First-principles data

Crystal & Space group & System & Theory & Remark & Result & experiment \\
\hline
LiAgIn2S4 & I-4 & - & HSE12s & - & calculated E_g 2.54 eV & - \\
LiFeZrSnO6 & R3 & - & PBEsol & not the ground state & formation energy per atom -2.09 eV per atom & - \\
α-Pt2Si & - & applied [110]–[001] shear of +1.8% & optB88-vdW & - & electronic density of states near the Fermi level (within about 0.2 eV) 0.246 states/eV per atom; mean magnitude of the group velocity on the Fermi surface 10.89 10⁵ m/s; E_strain 0.740 meV per atom; shear stress τ 0.826 GPa & - \\
ordered Ge0.25Si0.75 & P-4m2 & biaxially strained by +1.5% in the (001) plane & PBEsol & doubtful: two programs disagree under PBEsol & κ_L along the c axis at room temperature 58.17 W m-1 K-1 & Ge0.25Si0.75 (alloy, amorphous): thermal conductivity = 0.76 W/(m K) (298 K, cross-plane, sputtered film) \\
Cu3CdZn2S6 & P3m1 & - & PBEsol+DMFT & - & largest screened d-shell local moment in the paramagnetic phase 0.011 μ_B; max. instantaneous d moment 0.337 μ_B; mass enhancement factor 1.002 & - \\
MnFe2Ni & R-3m & - & r²SCAN & - & cell parameter a 2.606 Å; c 24.94 Å; density 7.653 g/cm3; average nearest-neighbour interatomic distance 2.530 Å & - \\
KH & R3m & - & r²SCAN & - & static k value 7.0 & - \\
InAl3P3Bi & P3m1 & - & HSE06 & - & frequency of the lowest Γ-point optical mode (negative values denote imaginary frequencies) 40.91 1/cm & - \\
SnSi2 & I-4m2 & +2% biaxial strain in the (001) plane & r²SCAN & - & (001) out-of-plane strain -1.617 % & - \\
Sc8Zr2ZnHg & I4/mmm & -1% [110] uniaxial strain & PBEsol & without LO-TO splitting & highest Γ-point phonon frequency 230 1/cm & - \\
LaAuZn2Ge & I4mm & - & HISS & - & electronic density of states near the Fermi level (within about 0.2 eV) 0.339 states/eV per atom & - \\
Mg2ScZrAu2Cu2 & P-4m2 & - & HSE06 & doubtful: it includes the strain energy of another functional's geometry & formation energy per atom -0.45 eV per atom & - \\
TiTaMoRu & P4mm & - & SevenNet-l3i5 (machine-learned potential) & - & formation energy per atom -0.46 eV per atom & - \\
Ge9C & R3m & -0.8% uniaxial strain along [0001] & LDA & - & calculated E_g 0.00 eV & - \\
Ca2Ta2O7 & Fd-3m & at 5 GPa & HSE06 & - & calculated E_g 3.81 eV & - \\
Hg2Zn3Se4Te & R3m & at 4 GPa & r²SCANh & - & calculated E_g 0.77 eV & - \\
CCl2F2 & Fdd2 & at 6 GPa & LDA & doubtful: it relaxed to a cell whose proportions differ from the given one's by over 8% & frequency of the lowest Γ-point optical mode (negative values denote imaginary frequencies) -40.27 1/cm & - \\
PbCdSn2Te4 & P2/m & - & PET-OMat-S (machine-learned potential) & without LO-TO splitting & highest Γ-point phonon frequency 110 1/cm & - \\
Hf2CoPdGe2 & P3m1 & - & r²SCAN & - & formation energy per atom -0.66 eV per atom & - \\
Ti2CS & R3m & - & SCAN & doubtful: the average over energy may be far from the value at the Fermi level itself, and can even change the other way & electronic density of states near the Fermi level (within about 0.2 eV) 0.165 states/eV per atom & - \\
MgSnPAs & I212121 & - & OFR2 & doubtful: it includes the strain energy of another functional's geometry & formation energy per atom -0.35 eV per atom & - \\
Nb2Pt & I4/mcm & on the lattice of Nb2Co & LDA (VWN) & - & electronic density of states near the Fermi level (within about 0.2 eV) 0.943 states/eV per atom & - \\
ordered GaP0.75As0.25 & P3m1 & biaxially strained by -0.5% in the (11-20) plane & PBEsol & doubtful & average high-frequency dielectric constant 10.89; long-wavelength refractive index n_∞ averaged over polarisation directions 3.299 & - \\
V2PdCu & P4/mmm & keeping the V2NiCu lattice & HSE06 & - & electronic density of states near the Fermi level (within about 0.2 eV) 0.620 states/eV per atom; mean magnitude of the group velocity on the Fermi surface 4.448 10⁵ m/s & - \\